Simulation summary

We ran r2SCAN meta-GGA on the AlPd$_4$La(113) surface (#123) and found that its surface formation energy is 1.31 J/m².

When the SnHfBa$_2$O$_6$(101) surface (#123) is calculated with r2SCAN meta-GGA, the surface formation energy is 1.32 J/m².

When the (20-21) surface of Ti4CuO2 (P63/mmc) is calculated with r2SCAN meta-GGA (remark: perhaps lowered by a distortion), the surface formation energy is 1.81 J/m².

When the BiMgCs(10$\bar{1}$1) surface (#194) is calculated with r2SCAN+rVV10, the surface formation energy is 0.40 J/m².

We ran r2SCAN+rVV10 on the C$_3$F$_4$(212) surface (#60) and found that its surface formation energy is 0.16 J/m².

When the BiSn$_2$Pt$_3$Zr$_2$Lu(101) surface (#44) is calculated with r2SCAN meta-GGA (remark: may be polar), the surface formation energy is 1.56 J/m².

When the Ru$_2$V$_2$Ti(116) surface (#139) is calculated with r2SCAN meta-GGA, the surface formation energy is 2.90 J/m².

When the Pb$_8$Li$_6$NaCl$_{24}$(11$\bar{1}$) surface (#2) is calculated with r2SCAN meta-GGA (remark: perhaps lowered by a distortion), the surface formation energy is 0.23 J/m².

We ran r2SCAN meta-GGA on the Pt$_3$IrSi$_2$(101) surface (#115) and found that its surface formation energy is 1.85 J/m².

We ran r2SCAN+rVV10 on the Mg$_4$ON$_2$(11$\bar{2}$0) surface (#160) and found that its surface formation energy is 1.62 J/m².

When the Bi$_2$InNi$_8$Nb$_2$(001) surface (#139) (ISPIN = 1) is calculated with r2SCAN meta-GGA, the surface formation energy is 0.23 J/m².

We ran r2SCAN meta-GGA on the CuLuCaS$_3$(101) surface (#62) (same facet, different termination) and found that its surface formation energy is 0.62 J/m².